- SnSSe (P-3m1), Ta substituting for Sn, under -0.8% of biaxial strain in the (0001) plane (on the ordered crystal's own axes), 25% Ta: LDA (remark: doubtful) net spin moment of the cell 0.465 μB, largest spin moment on one atom 0.338 μB
- SrSi2 (P4132), neutral B interstitial, 24-atom cell, Sr-rich: rSCAN (remark: doubtful: it includes the strain energy of another functional's geometry) defect formation energy 2.15 eV